DFT results

Crystal; Symmetry; Case; Theory; Remark; Result
amorphous porous organosilicate (SiCOH) with a 2:3 molar ratio of methyl groups to silicon (Si27C18O45H54 structural model); -; reaction Si-O + HF → Si-F + H-O of one molecule with one Si-O bond, one typical bond, r = 1.63 Å, θ(Si–O–Si) = 133°, nearest neighbors of attacked Si: 3 O and 1 C, of leaving O: 2 Si; rev-vdW-DF2 on r²SCAN+rVV10 geometries; "the same calculation in r2SCAN+rVV10 missed its lab check on reaction energies; the glass is a bond-switching model"; reaction energy (from the free gas and the empty glass, negative if favourable) -0.26 eV
amorphous mixed oxide of indium, gallium and zinc in the atomic proportions 1:1:2; -; "O atom (bonded to 2 Ga and 1 Zn; 2.95 Å from the defect) at an O vacancy (charge +2; the missing O was bonded to 1 Ga and 2 Zn; nearest metals Zn at 2.4 Å, Zn at 2.5 Å, Ga at 3.0 Å, Zn at 3.6 Å and Zn at 3.6 Å)"; r2SCAN; "not checked against measurements; a learned potential made the glass; without the cell's charged background, about 0.2 eV higher per unit of positive charge; with the core hole its sign may differ"; "initial-state O 1s binding-energy shift (relative to its element's mean in the defect-free film) 0.32 eV; initial-state O 1s binding-energy shift (relative to the same atom without the defect) 0.26 eV"
gas-phase abstraction WH2Cp2 + H → WHCp2 + H2; -; -; ωB97M-V//ωB97X-D3(BJ); "this method missed its lab check on activation energies; strong spin-orbit coupling is left out"; activation enthalpy at 298 K (from separated reactants, doublet path) -52.1 kJ/mol
gas-phase reaction Pt(CH3)2(cod) → Pt(CH3)(cod) + CH3; -; cod: 1,5-cyclooctadiene; r²SCAN-D4//PBE0-D3(BJ); not checked against measurements; reaction enthalpy at 298 K 280.3 kJ/mol
the reaction CCHCHCHC* → CHCHC* + CHC* on Ru(10-11); -; -; rev-vdW-DF2; this method missed its lab check; activation barrier from the adsorbed reactant 1.08 eV
amorphous Al2O3 with 7.2 OH per nm²; -; "reaction BuNH2 → C4H10N* + H* (by N-H scission; BuNH2 = butylamine), 1.11 nm² cell"; HSE06-D3(BJ)//r²SCAN+rVV10; "r2SCAN+rVV10 missed its lab check on barriers; one patch of a glass that a learned potential made; the slab has a lower form"; "activation barrier (from the adsorbed state) 1.43 eV; transition-state energy (relative to the separated reactants) -0.25 eV"
gas-phase reaction Rh(EtCp)(chd) → Rh(EtCp) + chd; -; chd: 1,3-cyclohexadiene; RPBE//PBE0-D3(BJ); not checked against measurements; reaction enthalpy at 298 K 277.7 kJ/mol
amorphous mixed oxide of indium, gallium and zinc in the atomic proportions 10:1:1; -; O atom (bonded to 4 In at 2.11 to 2.26 Å), quenched, defect-free, sample ID 2; r²SCAN with semicore states; "such values missed their lab check; a learned potential made the glass"; quadrupole coupling C_Q of ¹⁷O -2.72 MHz
Cu2O(100) with 5.6 bridging OH per nm² (a model of copper's native oxide); -; reaction O-H* + HfCp(OMe)3 → O-Hf(C5H5)(OMe)2* + MeOH (HfCp(OMe)3 = (cyclopentadienyl)trimethoxohafnium), 1.43 nm² cell; r²SCAN+rVV10; -; "H-O distance at the transition state (a bond that the reaction forms) 1.21 Å; Hf-O distance at the transition state (a bond that the reaction forms) 2.19 Å; O-H distance at the transition state (a bond that the reaction breaks) 1.21 Å; Hf-O distance at the transition state (a bond that the reaction breaks) 2.17 Å; lower bound on the transition state's imaginary frequency 888 cm-1; zero-point correction to the transition-state energy (relative to the separated reactants) -0.05 eV"
V_O in amorphous In-Ga-Zn-O (In:Ga:Zn = 2:1:2 at. ratio); -; 161-atom cell, configuration 1; DD-PBE0 + transition-state theory with r²SCAN prefactors; "a learned potential made the glass; not checked against measurements; corrected for the glass's own relaxation"; "log10 of the defect's diffusivity in cm²/s (charge +2, at 100 °C) -18.8; log10 of the defect's diffusivity in cm²/s (charge +2, at 200 °C) -15.3; log10 of the defect's diffusivity in cm²/s (charge +2, at 300 °C) -13.1; log10 of the defect's diffusivity in cm²/s (charge +2, at 400 °C) -11.5"
C; Fd-3m; Cl on C's site, charge +1, spin 1, about C2v symmetry, nucleus: C with 3 C at 1.48 Å and 1 Cl at 2.03 Å, with the most spin, mean of 2 alike; PBEsol on HSE06 geometries; -; "isotropic ¹³C hyperfine coupling a 43.0 MHz; axial ¹³C hyperfine coupling b (A∥ = a + 2b) 34.7 MHz; net spin on the atom (in its Voronoi cell) 0.549 electrons"
InAs (F-43m) at a substitutional Se doping level of 5.6×10²⁰ cm⁻³ (As-site dopant fraction x = 3.12%); -; neutral dopants in a periodic supercell, lattice constants fixed at the undoped r2SCAN+rVV10 values, without SOC; TASK on r²SCAN geometries; not checked against measurements; dopant scattering potential for electrons (rms matrix element times cell volume, between states 0.90 Å⁻¹ apart and 1.27 eV from the band edge) 49 eV Å³
Hf0.5Zr0.5O2:(La,Ta) in the polar Pca2₁ phase, on 12.5% and 12.5% of cation sites respectively; -; 0 GPa, one Hf12Zr12La4Ta4O64 quasirandom supercell, lowest of the unconstrained ferroelectric switching paths found, 32 formula units; HSE06 on r²SCAN+rVV10 geometries; "not checked against measurements; the polar phase is strongly distorted"; switching barrier 4.4 meV per formula unit
bare Cu(111); -; "reaction [C6H4S]H* + RuO4 → [C6H4S]ORuO2(OH)* at a full inhibitor layer of benzenethiol (bound by PhSH → C6H5S* + ½ H2; 5.4 per nm²), 1.48 nm² cell, gas at 10 Pa"; transition-state theory on r²SCAN+rVV10; "not checked against measurements; the adsorbed precursor is ionized, so this holds only at about one per cell; with estimated vibrations"; "log10 of the net rate per site in s⁻¹, ignoring competing reactions (150 °C) -1.2; log10 of the net rate per site in s⁻¹, ignoring competing reactions (250 °C) -0.9; log10 of the net rate per site in s⁻¹, ignoring competing reactions (350 °C) -0.7"
gas-phase dissociation ZrEtCl3⁺ → ZrEtCl2 + Cl⁺; -; -; ωB97M-V//ωB97X-D3(BJ); not checked against measurements; dissociation energy at 0 K 9.08 eV
β-Ga2O3; -; Na_Ga, at the 4i position with 6 O nearest neighbours at 1.99 Å on average; HSE06; a further charge may be stable; "highest stable charge 3 e; lowest stable charge -2 e"